Simulation summary

rhombohedral Ti7C3N4 in R-3m / PET-OMAD-S (machine-learned potential) / elastic stiffness constant C44: 199.2 GPa / Hill-averaged Poisson ratio: 0.223
LaPd5Al2 in I4/mmm / PET-MAD-S 1.6 (machine-learned potential) / elastic stiffness constant C44: 43.67 GPa / Hill-averaged Poisson ratio: 0.329 / aggregate compressional wave velocity VP: 4.392 km/s / isotropic aggregate VS: 2.216 km/s / Debye temperature from elastic constants: 290.4 K
tetragonal RuRhCo in I4mm / PET-OMat-S (machine-learned potential) / elastic stiffness constant C44: 188.3 GPa / Hill-averaged Poisson ratio: 0.227 / aggregate compressional wave velocity VP: 6.008 km/s / isotropic aggregate VS: 3.570 km/s / Debye temperature from elastic constants: 502.2 K
tetragonal CsNaMg2Bi2 in P4mm / PBEsol / elastic stiffness constant C44: 3.41 GPa / Hill-averaged Poisson ratio: 0.296